DFT results

When the (100) surface of BaPtAuBiSb in P21/m (9.8 Å film) is calculated with MVS, the density of states within about 0.2 eV of the Fermi level is 0.357 states/eV per atom.
When WMoPt4(110) surface in P4/mmm (slab thickness = 7.8 Å) is calculated with HSE06, the density of states within about 0.2 eV of the Fermi level is 0.604 states/eV per atom.
When ScZrIn in P63/mmc is calculated with rev-vdW-DF2 (remark: doubtful: the cells may differ in a second way, such as a distortion that only some of them made, so their differences needn't come from the stated change), the density of states within about 0.2 eV of the Fermi level is 1.424 states/eV per atom.
We ran vdW-DF-C09 on MnCo4Al5(110) surface in P4/mmm (slab thickness = 8.0 Å) and found that its density of states within about 0.2 eV of the Fermi level is 0.681 states/eV per atom, its spin polarisation near the Fermi level is -5.27 % and its largest spin moment on one atom is 2.758 μB.
We ran LDA on the (100) surface of AuAg4In in Cmmm (4.1 Å film) (remark: doubtful) and found that its density of states within about 0.2 eV of the Fermi level is 0.424 states/eV per atom.
We ran optB86b-vdW on a (100)-oriented slab of Ti2WB2 (about 9 Å thick, orientation given in the ordered crystal's axes, with zirconium in place of the outermost titanium) and found that its density of states within about 0.2 eV of the Fermi level is 0.626 states/eV per atom.
When Pd2AuSi4(11-20) surface in R-3m (slab thickness = 9.7 Å) is calculated with PBEsol, the density of states within about 0.2 eV of the Fermi level is 0.364 states/eV per atom.
We ran HSE06 on a (100)-oriented slab of SrScIn (about 7 Å thick, orientation given in the ordered crystal's axes, with aluminum in place of the outermost indium) and found that its density of states within about 0.2 eV of the Fermi level is 0.639 states/eV per atom.